Calculated properties

Compound & Space group & Case & Theory & Remark & Energy of formation [eV] \\
\hline
Sc$_4$Cu$_2$ZnAl & R$\bar{3}$m & neutral Zn vacancy defect (Vac$_{\mathrm{Zn}}$), 32-atom supercell, referenced to the pure elements & HSE06 & doubtful: it includes the strain energy of another functional's geometry & 1.4 \\
Zn6S5Se & C2 & neutral S vacancy (site 2 of 3), 36-atom cell, from the pure elements & r2SCAN+D4 & - & 4.2 \\
BaIrSbO$_6$ & P312 & neutral H at an interstitial site (H$_{\mathrm{i}}$), 27-atom supercell, referenced to the pure elements & MACE-MPA-0+D3(BJ) (machine-learned potential) & - & -0.8 \\
H$_2$Ti$_6$O$_{13}$ & C2/m & neutral O vacancy defect (Vac$_{\mathrm{O}}$) (site 4 of 7), 42-atom supercell, referenced to the pure elements & r2SCAN & - & 5.6 \\
KLaSiSe$_4$ & P2$_1$ & neutral Se vacancy defect (Vac$_{\mathrm{Se}}$) (site 2 of 4), 28-atom supercell, referenced to the pure elements & SevenNet-l3i5 (machine-learned potential) & - & 2.1 \\
Li5NBr2 & Immm & neutral Br-on-N antisite, 40-atom cell, from the pure elements & PBEsol & - & 1.7 \\
NbCoAl & Amm2 & neutral Co on the Nb site (Co$_{\mathrm{Nb}}$) (next to 5 Al, 7 Co and 4 Nb), 36-atom supercell, referenced to the pure elements & PET-OMat-S (machine-learned potential) & - & 0.6 \\
Ga$_4$N$_3$P & I$\bar{4}$2m & neutral P vacancy defect (Vac$_{\mathrm{P}}$), 32-atom supercell, referenced to the pure elements & r2SCAN & - & 3.1 \\
Ta3Cu2 & I4/mmm & neutral Ta vacancy (14-fold site), 25-atom cell, Cu-rich & r2SCAN+SOC & doubtful: it includes the strain energy of another functional's geometry & 3.1 \\
Rb$_2$NaScBr$_6$ & I4/m & neutral Br vacancy defect (Vac$_{\mathrm{Br}}$) (4-fold site), 30-atom supercell, referenced to the pure elements & PET-OMat-S (machine-learned potential) & - & 3.1 \\
LaAlGeO5 & C2/c & V_{La}^{0} center, 32 atoms per supercell, pure elements as reference & SevenNet-0+D3(BJ) (machine-learned potential) & - & 13.2 \\
Y2Sc3AlN6 & Pm & neutral Al-on-Y antisite (site 2 of 2), 24-atom cell, from the pure elements & PET-MAD-S 1.6 (machine-learned potential) & - & 1.5 \\
Ta2TiC2Si & I4mm & neutral Ti vacancy, 30-atom cell, from the pure elements & SCAN+rVV10 & doubtful: it includes the strain energy of another functional's geometry & 6.6 \\
La$_2$CoPdC & P4/mmm & neutral La vacancy defect (Vac$_{\mathrm{La}}$), 30-atom supercell, referenced to the pure elements & HSE06 & doubtful: it includes the strain energy of another functional's geometry & 2.9 \\
Sr$_3$Ta$_2$TiO$_9$ & P$\bar{3}$m1 & neutral Sr vacancy defect (Vac$_{\mathrm{Sr}}$) (site 2 of 2), 30-atom supercell, referenced to the pure elements & HSE06 & doubtful: it includes the strain energy of another functional's geometry & 1.6 \\
La$_2$O & P4/mmm & neutral O vacancy defect (Vac$_{\mathrm{O}}$), 24-atom simulation cell, La-rich chemical potentials & r2SCAN & - & 0.6 \\
KFeMo2O8 & P-3 & neutral Fe-on-Mo antisite, 36-atom cell, from the pure elements & r2SCAN & doubtful: two programs disagree under PBEsol & 5.6 \\
Ca$_2$AsH & Cmcm & neutral H vacancy defect (Vac$_{\mathrm{H}}$), 32-atom supercell, referenced to the pure elements & PET-OMat-S (machine-learned potential) & - & 1.3 \\
In5GaP4Sb2 & C222 & neutral In vacancy (site 1 of 3), 24-atom cell, from the pure elements & LDA & doubtful: it includes the strain energy of another functional's geometry & 2.6 \\
Mg$_5$Zn$_2$In & Fmmm & neutral Mg interstitial (Mg$_{\mathrm{i}}$), 32-atom supercell, referenced to the pure elements & r2SCAN & doubtful: the cell, or its vacuum, may be too small for this result & 0.8 \\
Cs2Hg3Ge2S8 & P-1 & neutral Ge vacancy, 30-atom cell, from the pure elements & LDA & doubtful: it includes the strain energy of another functional's geometry & 2.8 \\
Ba$_5$Rh$_2$Au & Fmmm & neutral Rh interstitial (Rh$_{\mathrm{i}}$), 32-atom supercell, referenced to the pure elements & r2SCAN & - & 0.3 \\
GeO$_2$ & Ima2 & neutral O vacancy defect (Vac$_{\mathrm{O}}$) (site 2 of 3), 36-atom simulation cell, Ge-rich chemical potentials & PBEsol & - & 0.8 \\
Ru4Ir5 & I4/mmm & neutral Ru vacancy, 27-atom cell, Ru-rich & r2SCAN+SOC & doubtful: it includes the strain energy of another functional's geometry & 2.6 \\